Computed values

Formula	Symmetry	Method	Remark	Mixing energy relative to Ga5Al3N3As5 and Ga5Al3N3Sb5 in the P3m1 structure [meV per atom]
trigonal Al3Ga5N3SbAs4	No. 156	LDA	doubtful: the cell and its end members may not have kept one structure	13.77